Within DFT-PBE, TaMoC₂ [P4/mmm] (+2% uniaxial strain along [110], other dimensions held) is found to have a nearest-neighbor distance averaged over all atoms of 2.212 Å, a min. Ta–1NN distance of 2.212 Å and a distance from Ta to its farthest first-shell neighbor of 2.256 Å.
Ba2Hf2N3H3 [P-4m2] (on the lattice of Ba2Hf2N3F3) was studied in DFT-PBE, where its nearest-neighbor distance averaged over all atoms equals 2.300 Å and its mean distance between the hydrogen site and the 2 closest atoms equals 2.211 Å.
Ga₃O₄ [Imma] (on the lattice of Al3O4) was studied in DFT-PBE, where its nearest-neighbor distance averaged over all atoms equals 1.931 Å and its mean radius of the first coordination shell around the gallium site equals 1.961 Å.
Fe₂RhCo [P4/mmm] (+1.12% shear strain between [100] and [001]) was studied in DFT-PBEsol, where its nearest-neighbor distance averaged over all atoms equals 2.466 Å, its min. Rh–1NN distance equals 2.556 Å and its distance from Rh to its farthest first-shell neighbor equals 2.907 Å.
A 2D sheet of MoReS₂Se₂ (+0.8% biaxial strain in its plane) was studied in DFT-PBE, where its nearest-neighbor distance averaged over all atoms equals 2.439 Å, its thickness t measured between outermost atomic centres equals 3.443 Å, its min. Mo–1NN distance equals 2.406 Å and its distance from Mo to its farthest first-shell neighbor equals 2.603 Å.
Within DFT-PBEsol, GeSb₂S₄ [I4̄m2] (on the lattice of GeSb2Se4) is found to have a nearest-neighbor distance averaged over all atoms of 2.750 Å and a mean radius of the first coordination shell around the sulfur site of 2.804 Å.
Hf5CN4 [R-3m] (+3% biaxial strain in the (0001) plane, other dimensions held) was studied in DFT-PBE, where its nearest-neighbor distance averaged over all atoms equals 2.310 Å, its min. Hf–1NN distance equals 2.302 Å and its distance from Hf to its farthest first-shell neighbor equals 2.376 Å.
Al₃As₂Bi [P3m1] (on the lattice of Al3As2Sb) was studied in DFT-PBE, where its nearest-neighbor distance averaged over all atoms equals 2.504 Å and its mean distance between the bismuth site and the 4 closest atoms equals 2.667 Å.
Within DFT-PBE, a sheet of W2TeSe3 is found to have a nearest-neighbor distance averaged over all atoms of 2.577 Å, a thickness t measured between outermost atomic centres of 3.565 Å, an a of 3.376 Å, a lattice parameter b of 5.836 Å and a mean distance between the tellurium site and the 3 closest atoms of 2.725 Å.
InAlSb₂ [Amm2] (+1.5% shear strain between [100] and [010]) was studied in DFT-r2SCAN, where its nearest-neighbor distance averaged over all atoms equals 2.859 Å, its min. In–1NN distance equals 2.875 Å and its distance from In to its farthest first-shell neighbor equals 3.298 Å.
YAl₃N₄ [Cm] (on the lattice of InAl3N4) was studied in DFT-PBEsol, where its nearest-neighbor distance averaged over all atoms equals 1.907 Å and its mean distance between the yttrium site and the 4 closest atoms equals 2.129 Å.
Within DFT-PBEsol, YBaCuRuO₅ [P4mm] (+1.6% biaxial strain in the (001) plane, other dimensions held) is found to have a nearest-neighbor distance averaged over all atoms of 2.116 Å, a min. Y–1NN distance of 2.359 Å and a distance from Y to its farthest first-shell neighbor of 2.500 Å.
Within DFT-r2SCAN, Pb₃Hg₃STe₅ [Pmmm] (remark: doubtful: the k-mesh, or the interpolation on it, may be too coarse) is found to have a nearest-neighbor distance averaged over all atoms of 3.052 Å, an a of 4.442 Å, a lattice parameter b of 6.148 Å and a unit cell dimension c of 13.35 Å.
Y2Sc4GaN7 [I4mm] (on the lattice of Y2Sc4InN7) was studied in DFT-PBEsol, where its nearest-neighbor distance averaged over all atoms equals 2.180 Å and its mean distance between the gallium site and the 6 closest atoms equals 2.324 Å.
Within DFT-PBE, V₃InO₆ [R3] (on the lattice of V3GaO6) is found to have a nearest-neighbor distance averaged over all atoms of 1.774 Å and a mean distance between the indium site and the 3 closest atoms of 2.128 Å.
Within DFT-r2SCAN, Ti₄S₅TeSe₂ [Cm] (on the lattice of Sn4S5TeSe2) is found to have a nearest-neighbor distance averaged over all atoms of 2.389 Å and a mean distance between the titanium site and the 6 closest atoms of 2.597 Å.
Within DFT-PBEsol, a sheet of ZrTiSn2Te8 is found to have a nearest-neighbor distance averaged over all atoms of 2.807 Å, a thickness t measured between outermost atomic centres of 3.592 Å, an a of 6.808 Å, a lattice parameter b of 7.974 Å and a mean distance between the tellurium site and the 3 closest atoms of 2.888 Å.
Within DFT-PBE, InAlAsSb [Pmm2] (+1.5% biaxial strain in the (100) plane, other dimensions held) is found to have a nearest-neighbor distance averaged over all atoms of 2.643 Å, a min. Sb–1NN distance of 2.712 Å and a distance from Sb to its farthest first-shell neighbor of 2.840 Å.
AlIn₅As₆ [Cm] (-3% uniaxial strain along [010], other dimensions held) was studied in DFT-PBEsol, where its nearest-neighbor distance averaged over all atoms equals 2.532 Å, its min. As–1NN distance equals 2.444 Å and its distance from As to its farthest first-shell neighbor equals 2.623 Å.
Within DFT-r2SCAN, CaIn2 [P63/mmc] (+2.4% biaxial strain in the (0001) plane, other dimensions held) is found to have a nearest-neighbor distance averaged over all atoms of 3.099 Å, a min. Ca–1NN distance of 3.294 Å and a distance from Ca to its farthest first-shell neighbor of 3.906 Å.
Al2NP [R3m] (+1% uniaxial strain along [1-100], other dimensions held) was studied in DFT-r2SCAN, where its nearest-neighbor distance averaged over all atoms equals 2.028 Å, its min. P–1NN distance equals 2.249 Å and its distance from P to its farthest first-shell neighbor equals 2.341 Å.
Within DFT-PBE, Rb₂WF₄Cl₂ [P4/mmm] (on the lattice of K2WF4Cl2) is found to have a nearest-neighbor distance averaged over all atoms of 2.483 Å and a mean distance between the rubidium site and the 8 closest atoms of 3.184 Å.
Ta₂MoCN₂ [Amm2] (+1.2% shear strain between [001] and [100]) was studied in DFT-r2SCAN, where its nearest-neighbor distance averaged over all atoms equals 2.060 Å, its min. Ta–1NN distance equals 2.158 Å and its distance from Ta to its farthest first-shell neighbor equals 2.184 Å.
Al₂Ga₂SiO₈ [C2/m] (+1.6% uniaxial strain along [100], other dimensions held) was studied in DFT-PBEsol, where its nearest-neighbor distance averaged over all atoms equals 1.821 Å, its min. Al–1NN distance equals 1.859 Å and its distance from Al to its farthest first-shell neighbor equals 2.023 Å.